DFT results

rutile tin dioxide, Re substituting for Sn, net spin 0 μB at charge +3 and 1 μB at charge +2 / HSE / configuration-coordinate difference ΔQ between the q = +3 and q = +2 equilibrium geometries 2.23 amu^½ Å / maximum ionic displacement between the +3 and +2 charge states 0.10 Å